Q: What does rVV10 give for C18H10Se2 (space group P21/c, No. 14) (remark: doubtful)?
A: The me* is 3.92 mₑ.

Q: What does r²SCAN+rVV10 give for C10H14O4Pt (space group P-1, No. 2) (-2.4% biaxial (001) strain at constant perpendicular cell length)?
A: The me* is 2.37 mₑ.

Task: estimate the r²SCAN result for La3YLu2O9 (lanthanum yttrium lutetium oxide) (space group P3m1, No. 156).
Answer: me* 2.13 mₑ

Q: What does r²SCAN+D3(BJ) give for C14H12O8S4 (space group P-1, No. 2) (under biaxial strain of +2% in the (001) plane) (remark: doubtful)?
A: The me* is 3.20 mₑ.

Q: What does r²SCAN give for Mg4S2SeTe (space group I-42m, No. 121)?
A: The me* is 0.29 mₑ.

Q: What does r²SCAN give for TiSiC2 (space group P-4m2, No. 115)?
A: The me* is 0.52 mₑ.

Task: estimate the r²SCAN+SOC result for LiLuRhSb (lithium lutetium rhodium antimonide) (space group F-43m, No. 216) (using the LiScRhSb cell parameters).
Answer: me* 0.38 mₑ

Q: What does r²SCAN give for GeO2 (space group C2/m, No. 12)?
A: The me* is 0.53 mₑ.

Q: What does TM give for MgCN2 (space group R-3m) (-3% uniaxial strain along [0001])?
A: The me* is 0.98 mₑ.

Task: estimate the GGA-PBEsol result for Sr3NiN2O (space group P4/mmm, No. 123) (remark: doubtful: the gap is so narrow that the bands may be inverted).
Answer: me* 2.83 mₑ

Task: estimate the TM result for SbAs3Te6 (space group P21/m, No. 11) (under biaxial strain of +3.6% in the (001) plane).
Answer: me* 0.16 mₑ

Q: What does GGA-PBEsol give for Sr5N2Se2 (space group C2/m, No. 12) (pressurized to 6 GPa)?
A: The me* is 0.25 mₑ.

Q: What does rev-vdW-DF2 give for LiCaCl3 (lithium calcium chloride) (space group Cmc21, No. 36)?
A: The me* is 0.56 mₑ.

Task: estimate the HSE06 result for weberite-type La3NbO7 (space group Pnma, No. 62) (under biaxial strain of -2.4% in the (100) plane) (remark: doubtful).
Answer: me* 1.70 mₑ

Task: estimate the r²SCAN result for Ga3Al5P7As (space group R3m, No. 160).
Answer: me* 0.36 mₑ

Task: estimate the SCAN+rVV10 result for Mg2Al2Se5 (magnesium aluminum selenide) (space group P-3m1, No. 164).
Answer: me* 0.21 mₑ

Task: estimate the LDA result for H3CdSBr3 (space group P1).
Answer: me* 0.26 mₑ

Task: estimate the HSE06 result for ZnAl2O4 spinel (space group Fd-3m) (+3.6% biaxial strain in the (111) plane, other dimensions held).
Answer: me* 0.34 mₑ

Task: estimate the r²SCAN result for Ag2MgC2O6 (space group R-3, No. 148).
Answer: me* 0.59 mₑ

Task: estimate the HISS result for Ag3NbSe2Te2 (space group Fmm2, No. 42) (using the K3NbSe2Te2 cell parameters) (remark: doubtful).
Answer: me* 1.16 mₑ

Task: estimate the GGA-PBEsol result for Ag6AsPS6 (space group R3).
Answer: me* 0.45 mₑ

Task: estimate the r²SCAN+rVV10 result for C6H8Cl2N2Pd (space group P2/c).
Answer: me* 1.69 mₑ

Q: What does LDA give for Sr2OTe (space group P4/nmm)?
A: The me* is 0.32 mₑ.

Q: What does HSE06 give for BeZn3Se4 (beryllium zinc selenide) (space group P-43m, No. 215) ([001] axis strained uniaxially by +1.5%)?
A: The me* is 0.16 mₑ.

Q: What does GGA-PBEsol give for Al4SnGeTe2 (space group I-4, No. 82) ([110] axis strained uniaxially by +1.2%)?
A: The me* is 0.15 mₑ.

Task: estimate the LDA result for C12H16HgN2S8 (space group C2/m, No. 12).
Answer: me* 1.47 mₑ

Q: What does PBEsol+D3 give for rhombohedral S (+2.25% biaxial (0001) strain at constant perpendicular cell length)?
A: The me* is 1.37 mₑ.

Task: estimate the LDA result for C10H5Cl2NO2 (space group P-1, No. 2) (pressurized to 2 GPa) (remark: doubtful).
Answer: me* 6.14 mₑ

Q: What does r²SCAN give for YAlPAs (space group Cm)?
A: The me* is 0.33 mₑ.

Task: estimate the LDA result for alpha-B2O3.
Answer: me* 1.54 mₑ

Q: What does rev-vdW-DF2 give for ZrSnPtS6 (zirconium tin platinum sulfide) (space group P3m1, No. 156)?
A: The me* is 0.54 mₑ.

Task: estimate the r²SCAN result for BaSr2MgAs2O (space group I4mm, No. 107) (using the BaSr2MgSb2O cell parameters).
Answer: me* 0.12 mₑ